| Crystal | Space group | System | Method | Remark | Density of states within about 0.4 eV of the Fermi level [states/eV per atom] |
|---|---|---|---|---|---|
| WNb2AlC2 | P3m1 | - | WC | - | 0.424 |
| HfWMo2Te8 | C2 | - | r2SCAN+rVV10 | - | 0.522 |
| ZrCuAl | Imma | - | r²SCAN | doubtful | 0.553 |
| ZrTa2Rh9 | P-3m1 | +2% uniaxial strain along [11-20] | optB86b-vdW | - | 0.722 |
| TiNbSe | P4/nmm | - | r2SCAN+D3(BJ) | - | 0.613 |
| WNbTe4 | Amm2 | - | rVV10 | - | 0.521 |
| SrNiC | P4_2/mmc | - | vdW-DF-cx | - | 0.477 |
| HfPt4Se9Te | P3m1 | - | optB88-vdW | - | 0.264 |